Calculated properties

Formula	Symmetry	Case	Method	Remark	Result	experimental value
NbWReS₆	-	freestanding sheet	PBEsol	doubtful: it includes the strain energy of another functional's geometry	ΔHf -0.9 eV atom⁻¹	-
Cd₂SeS	P4̄m2	biaxial ε∥ = -0.75%, (001) plane	PBEsol	-	lowest Γ-point phonon frequency excluding acoustic modes (imaginary reported as negative) 47.63 cm⁻¹	-
CdZn₂In₂O₆	R3m	-	SevenNet-0 (machine-learned potential)	-	average volume per atom 14 Å³ per atom	-
MgAl₂HfO₆	R32	-	PBE	-	CBM effective mass 0.49 m_0	-
Ti4GeSi7	C2	+2% uniaxial strain along [001]	LDA	doubtful: the average over energy may be far from the value at the Fermi level itself, and can even change the other way	near-Fermi-level density of states (DOS, window half-width ≈ 0.4 eV) 0.365 states/eV per atom	-
AgInCuSn	Pm	P = 4.5 GPa	PBE	-	near-Fermi-level density of states (DOS, window half-width ≈ 0.2 eV) 0.331 states/eV per atom	-
Pb₂FeNbO₆	Amm2	with the lattice vectors of Ba₂FeNbO₆	PBE	-	near-Fermi-level density of states (DOS, window half-width ≈ 0.2 eV) 0.247 states/eV per atom; spin polarization ratio near the Fermi energy -66.92 %; maximum local spin moment 3.630 Bohr magnetons	unstrained PbFe0.5Nb0.5O3 (alloy, rhombohedral perovskite, R3): ordered moment 2.55 μB (polycrystal, for Fe, 4.2 K, neutron diffraction)
Hf₄CN₃	Pmmm	P = 3 GPa	PBEsol	-	near-Fermi-level density of states (DOS, window half-width ≈ 0.4 eV) 0.268 states/eV per atom	-